Computed values

Formula & System & Functional & Remark & ¹¹⁵In NMR quadrupolar coupling parameter C_Q [MHz] \\
\hline
amorphous In-Zn oxide (In:Zn = 5:1) & In atom (bonded to 5 O at 2.07 to 2.16 Å), defect-free, quenched sample 3 & LAK on r²SCAN geometries & such values missed their lab check, which had only other elements; a learned potential made the glass & 243 \\